HSE06+D3 predicts that AgCN [R3m] (+0.5% biaxial strain in the (11-20) plane) has a (11-20) out-of-plane strain of -0.555 %.

DFT-LDA gives Sb<sub>4</sub>TeSe<sub>3</sub>Cl<sub>4</sub> [P3m1] a m<sub>e</sub>* of 0.21 m_e.

PET-OMat-S (machine-learned potential) predicts that CaNi<sub>5</sub>Se<sub>6</sub> [C2/m] has a bulk modulus B<sub>0</sub> of 72 GPa.

GFN1-xTB (tight binding) predicts that ordered Sn<sub>0.5</sub>Ge<sub>1.5</sub>C<sub>3</sub> [I-4m2] has an elastic constant C<sub>33</sub> of 336.0 GPa, an elastic constant C<sub>44</sub> of 139.2 GPa, a polycrystalline Poisson's ratio ν (Hill average) of 0.253, an estimated Vickers hardness (empirical correlation) of 17.30 GPa, a longitudinal wave velocity of the polycrystalline aggregate of 7.576 km s⁻¹ and a speed of sound (shear waves, polycrystal) of 4.358 km s⁻¹.

PET-OMat-S (machine-learned potential) predicts that SmMnGe [P4/nmm] has a lowest Γ-point phonon frequency excluding acoustic modes (imaginary reported as negative) of 89.52 cm⁻¹.

DFT (PBEsol) gives Co<sub>3</sub>Mo [P6<sub>3</sub>/mmc] (on the lattice of Co3Ni) a total magnetic moment per atom of 0.1 Bohr magnetons per atom.

hybrid DFT (HSE06) predicts that MoCr<sub>4</sub>Zn [F-43m] (remark: without LO-TO splitting) has a top zone-centre optical mode of 384 cm⁻¹.

hybrid DFT (HSE06) gives IrCoZn<sub>6</sub> [Pmm2] a calculated bandgap of 0.0 eV.

Experiment gives V2O5 (Pmmn) a formation enthalpy of -1551 kJ/mol (orthorhombic, 298 K). r2SCAN+D3(BJ) gives alpha-vanadium pentoxide [Pmmn] a formation energy per atom of -2.5 eV/atom.

B3PW91 predicts that cubic ScPb<sub>2</sub>TaO<sub>6</sub> [Fm-3m] (at 6 GPa) has a calculated bandgap of 4.4 eV.

rMS-RPBEl predicts that EuNiSnGe2 [I4mm] has a density of states within about 0.2 eV of the Fermi energy of 0.641 states/eV per atom, a spin polarization P close to the Fermi level of 48.32 % and a largest atomic spin magnetic moment of 6.551 Bohr magnetons.

DD-RSH-CAM predicts that lithium tetracyanoborate (LiBC<sub>4</sub>N<sub>4</sub>) [P-43m] has a calculated E<sub>g</sub>^dir of 10.98 eV.

DFT-LDA gives Ta<sub>5</sub>Mn<sub>4</sub>Co [P4/mmm] (at 16 GPa) a total magnetic moment per atom of 0.1 Bohr magnetons per atom.

DFT (r2SCAN) gives Pt3HgIn2 [P4/mmm] an average volume per atom of 18 Å³/atom.

DFT (r2SCAN) predicts that Cr<sub>3</sub>AgSe<sub>8</sub> [C2/m] (remark: doubtful: it includes the strain energy of another functional's geometry) has a formation energy per atom of -0.2 eV/atom.

DFT (r2SCAN) predicts that RuCo2CuAl4 [I4/mmm] (+1.5% biaxial strain in the (001) plane, other dimensions held) has an avg. NN distance r<sub>NN</sub> of 2.478 Å, a shortest Co–neighbor distance in the first coordination shell of 2.434 Å and a longest Co–neighbour distance in the first coordination sphere of 2.518 Å.

r2SCAN+rVV10 predicts that Pb<sub>2</sub>In<sub>2</sub>S<sub>3</sub>Po<sub>2</sub> [P-3m1] (+0.8% biaxial strain in the (0001) plane) has an a of 4.226 Å, a lattice parameter c of 16.62 Å, a calculated density of 7.482 g/cc, an avg. NN distance r<sub>NN</sub> of 2.942 Å, a shortest Po–neighbor distance in the first coordination shell of 2.918 Å and a longest Po–neighbour distance in the first coordination sphere of 2.918 Å.

DFT (PBEsol) gives MgCN2 [R-3m] (-1% biaxial strain in the (11-20) plane) (remark: doubtful) a m<sub>e</sub>* of 0.96 m_e.

GW (G0W0@PBEsol) gives LiF<sub>2</sub>H [R-3m] (+4.5% biaxial strain in the (11-20) plane, other dimensions held) a calculated bandgap of 12.2 eV.

PET-MAD-S 1.6 (machine-learned potential) predicts that Rb<sub>2</sub>PbHfSe<sub>4</sub> [P1] has a bulk modulus B<sub>0</sub> of 37 GPa.

vdW-DF2 gives Ge2Zn2STe3 [P4/mmm] a calculated bandgap of 0.0 eV.

PET-OMAD-S (machine-learned potential) predicts that SrPb<sub>2</sub>SnTe<sub>3</sub>S [Pm] (+2% uniaxial strain along [100], other dimensions held) has an E<sub>strained</sub> − E<sub>unstrained</sub> of 2.334 meV/atom and a uniaxial stress (+ tensile, − compressive) of 1.126 GPa.

PET-OMat-S (machine-learned potential) predicts that In6GaN7 [R3] (-2.4% uniaxial strain along [1-100]) has an average volume per atom of 15 Å³/atom.

PET-OMAD-S (machine-learned potential) gives ordered Hg<sub>0.5</sub>Zn<sub>0.5</sub>S<sub>0.25</sub>Se<sub>0.75</sub> [R3m] (remark: without LO-TO splitting) a top zone-centre optical mode of 275 cm⁻¹.